Calculations on neutral Nb_Hf (site 1 of 3) in Hf3NbC2Si2 [P3m1, #156] (periodic cell with 32 atoms) with HSE yield a DOS within ~0.4 eV of EF of 0.326 states/eV per atom. Calculations on ZrNbCGe [P-3m1, #164] with GGA-PBEsol yield a formation enthalpy of -0.8 eV/atom.